Calculated properties

With WC, we obtain for MnAs2O6 (space group P-31m, No. 162) (↑↑ spin arrangement) an average volume per atom of 10.6 A^3/atom.